Calculations on Ag₂Cu₄AsPS₈ (Pm) with HSEsol (remark: doubtful: it includes the strain energy of another functional's geometry) yield an energy relative to the composition-weighted average of AgCu₂PS₄ and AgCu₂AsS₄ in their Pmn21 forms of 1.130 meV/atom.